DFT results

formula & symmetry & case & functional & remark & work function [eV] & experiment \\
\hline
Ti & P6/mmm & (11-20) surface, 4.6 Å film & PBE & - & 3.84 & Ti (P63/mmc): work function 4.33 eV (clean surface in vacuum) \\
Mo1 Nb1(0 1 0) slab & #65 & 4.5 Å film & PBEsol & - & 4.58 & - \\
Ni2 Pt1 Si6(11$\bar{2}$0) slab & #164 & 5.9 Å film & r²SCAN & - & 5.03 & - \\
HfWVC3 & P3m1 & (11-20) surface, 6.3 Å film & PBE & - & 3.92 & - \\
MoRu & P-6m2 & (11-20) surface, 12.3 Å film & optB88-vdW & - & 4.47 & - \\
SnHf3O8 & Immm & (001) surface, 3.4 Å film & PBE & - & 5.90 & - \\
β-FeB(0 0 1) slab & #62 & 7.9 Å film & PBE & - & 4.72 & FeB (Pnma): work function 3.6 eV \\
HfCoNiSi2 & P4/nmm & (100) surface, 5.5 Å film & PBEsol & - & 4.66 & - \\
Mn1 Nb1 & - & (010) slab, about 11 Å thick ({110} on the underlying cubic axes), with Fe for the outermost Mn & LDA & - & 4.21 & - \\
As2 Cd2 Eu1(0001) slab & #164 & 21.3 Å film & PBEsol & - & 3.41 & - \\
S1 Te1 W1 & #6 & 2D sheet, 2 layers & vdW-DF-cx & doubtful & 4.01 & - \\
Ge2 Th3(1 0 1) slab & #127 & 7.3 Å film & r²SCAN & - & 3.23 & - \\
Al1 Cu1 Ni1(1 0 0) slab & #44 & 4.1 Å film & PBE & - & 4.39 & - \\
Nb1 W1(0 1 0) slab & #67 & 6.9 Å film & WC & - & 4.76 & - \\
Cr1 Sn2(0001) slab & #180 & 12.4 Å film & PBEsol & - & 4.19 & - \\
B1 PbSe(1 1 0) slab & - & 6.6 Å film & PBE & - & 4.41 & - \\
delta′-Ti2N & I41/amd & (001) surface, 11.0 Å film & PBE & - & 3.52 & - \\
N1 Zr1(10$\bar{1}$0) slab & #194 & 5.5 Å film & PBEsol & - & 3.92 & N1 Zr1 (Fm-3m): work function 3.9 eV \\
ordered Ta$_{0.5}$Nb$_{0.5}$C(11$\bar{2}$0) slab & #166 & 9.4 Å film & PBE & - & 3.94 & - \\
MoFe & Cmme & (010) surface, 8.3 Å film & PBE & - & 4.54 & - \\
BaPbSO6 & F-43m & (110) surface, 8.8 Å film & PBE & doubtful: the cell's symmetry or starting geometry may have kept it from a lower structure & 5.63 & - \\
Cd2Al5 & I4/mmm & (100) surface, 5.9 Å film & PBEsol & - & 4.01 & - \\
Cr3S4-type Co$_3$Se$_4$(0 0 1) slab & - & 16.1 Å film & PBE & - & 5.02 & - \\
beta-tin Si & I41/amd & (001) surface, 7.9 Å film & r²SCAN & - & 4.52 & Si (Fd-3m): work function 4.85 eV (single crystal, (001) face, 2x1 reconstructed clean surface) \\